Calculated properties

Formula; Symmetry; System; Functional; Remark; Result
LaSnSe3; P2_1/c; -; DD-r2SCANH with spin-orbit coupling; -; smallest vertical gap relative to the band gap Eg, both from DD-r2SCANH 0.20 eV
Ta2W5; R-3m; -; DFT (r2SCAN); -; ΔHf -0.10 eV atom⁻¹
Zn3BeSe4; P-43m; -; HSE06 with spin-orbit coupling; -; calculated bandgap energy 2.91 eV
GdAuGa2; Cmcm; -; DFT (r2SCAN); -; calculated bandgap energy 0.00 eV
AgCuHgSiS4; I-4; -; r2SCAN+rVV10; -; magnetic moment per atom 0.00 μ_B/atom
Y4Fe3Al16; P4/mmm; (001) face; DFT (r2SCAN); -; surface energy σ 1.41 J m⁻²
KBiO2; C2/c; (110) surface; DFT (r2SCAN); -; surface energy σ 0.30 J m⁻²
MnSeO4; Pnma; (100) face; r2SCAN+U+rVV10; "about 0.9 eV more on a face of like energy; a learned potential puts a cut that couldn't be used 0.15 J/m² lower"; "semilocal EA 4.02 eV; semilocal ionisation potential IP = E_vac − EV 6.49 eV"
Y4Ge5Si2; C2221; -; DFT (r2SCAN); -; compression modulus 82 GPa
GeAsSe; Pnna; -; r2SCAN+rVV10; -; ΔHf -0.20 eV atom⁻¹
Cs2MgTe2; Ibam; -; hybrid DFT (HSE06); -; calculated bandgap energy 3.12 eV
LaScIr; P4/nmm; -; r2SCAN+rVV10; -; "shear modulus 10 GPa; Young's modulus E 30 GPa"
orthorhombic BaSi2O5; -; -; DFT (r2SCAN); -; self-trapped hole (STH) migration energy 0.31 eV
MgTi3N4; Cmmm; -; DFT (r2SCAN); -; "γ (most stable face and termination, N-rich limit) 1.20 J m⁻²; work function Φ for the most stable facet and termination at the N-rich limit 2.71 eV"
CsCl-type TiFe; -; isolated Na impurity; DFT (r2SCAN); -; "enthalpy of solution of Na substituting for Fe 3.51 eV; E_sol(Na_Fe) at the solubility limit 3.51 eV; change in supercell volume on replacing one iron atom with sodium 7.6 Å^3; Na–vacancy binding energy for Na on the Fe site -0.42 eV"
YAlSe3; P2_1/c; -; r2SCAN+rVV10; -; "shear modulus 23 GPa; Young's modulus E 60 GPa"
Rb2Pb2Se3; C2/c; -; r2SCAN+rVV10; -; calculated bandgap energy 1.17 eV
Ti3ON; R3c; -; DFT (LDA); -; "shear modulus 133 GPa; Young's modulus E 339 GPa"
ZrNbC2; R-3m; -; DFT (r2SCAN); -; ΔHf -0.84 eV atom⁻¹
Sr24Hf5SnO36; P-3; -; DFT (r2SCAN); -; compression modulus 97 GPa
SiAs2Te4; R-3m; -; DFT (r2SCAN); -; magnetic moment per atom 0.00 μ_B/atom
AcAs; Fm-3m; -; r2SCAN+rVV10; -; "density 7.59 g/cc; E_hull (compound itself excluded from the hull) -429 meV/atom; crystal binding energy relative to isolated atoms 5.23 eV atom⁻¹"
C15 CaNi2; -; face: (1 1 1); DFT (r2SCAN); -; "surface energy of the most stable (111) termination 0.87 J m⁻²; Φ_(111) (most stable termination) 2.92 eV"
Ag16InGa7Al8S32; I-4; -; r2SCANh; -; calculated bandgap energy 2.67 eV
BaTiN2; P4/nmm; -; hybrid DFT (HSE06); -; calculated bandgap energy 1.74 eV
Cu2MgO4; I4_1/amd; -; DFT (r2SCAN); -; "density 4.55 g/cc; E_hull (compound itself excluded from the hull) 46 meV/atom; crystal binding energy relative to isolated atoms 4.23 eV atom⁻¹"
NiHfTe2; Cmce; -; r2SCAN+rVV10; -; ΔHf -0.73 eV atom⁻¹
Ba2Ag(PO4)2; C2/m; -; r2SCAN+rVV10; -; "density 4.45 g/cc; E_hull (compound itself excluded from the hull) 10 meV/atom; crystal binding energy relative to isolated atoms 5.51 eV atom⁻¹"
ScMn2Ga5; I4/mmm; -; r2SCAN+rVV10; -; ΔHf -0.39 eV atom⁻¹
Sm3Mg7Ga4; C2/m; -; DFT (r2SCAN); -; "shear modulus 39 GPa; Young's modulus E 96 GPa"
La16Al13; P-62m; -; DFT (r2SCAN); -; compression modulus 44 GPa
Cu2MgSnSe4; I-42m; (102) surface; DFT (r2SCAN); on (102), next to Se and Sn; "dissociative adsorption barrier of gas-phase H2 (r2SCAN) 0.69 eV; ΔE‡_diss(H2*, r²SCAN) 0.78 eV; ETS(H2 dissociation, r²SCAN) 0.69 eV; dissociative chemisorption energy of H2 with fragments on neighbouring sites at the r²SCAN level 0.16 eV"